Calculated properties

Compound, Symmetry, Theory, Energy of formation [eV/atom]
Ag2GeNaSi, I4mm, DFT-r2SCAN, 0.04
Ir6TiW, P-6m2, DFT-r2SCAN, -0.60